Within PBEsol, at the ground state's structure, orthorhombic perovskite cesium calcium iodide is found to have a Ce(III) 5d level depth below EC (est.) of 1.86 eV.
Within RPBE energies in a Boltzmann average over cells with 0 to 3 CO, the Pt3Sn/Pt(111) slab strained by +1.8% and held at 160 °C is found to have a surface coverage of adsorbed CO of 0.24 ML.
Within DFT (r2SCAN), calcium amide in I41/amd, no. 141 is found to have a heat of formation of -0.68 eV per atom. Experimentally, it has a formation enthalpy of -383.2 kJ/mol (298.15 K).
GaAs:Be ([Be] = 10^19.9 cm⁻³, growth temperature 1000 °C, anion share 0.65) was studied in VASP (PBEsol with hybrid band edges), where its log₁₀ of the free-hole density nh in cm⁻³ equals 19.89, its log₁₀ of the charge carried by compensating defects in e per cm³ equals 17.97 and its dopant supersaturation equals -0.298 eV.
Within DFT (PBE), the (105) surface of Rh2AlH2 in I4/mmm is found to have a specific surface energy of 1.38 J m-2.
V2O3(SeO4)2 in C2/c, no. 15 was studied in DFT (r2SCAN), where its net spin moment equals 0.00 μB/atom.
La2Pd2In in P4/mbm was studied in DFT (r2SCAN), where its volume equals 24.9 Å^3/atom.
Pd6AuBi in P4/mmm, no. 123 was studied in r²SCAN+rVV10, where its net spin moment equals 0.00 μB/atom.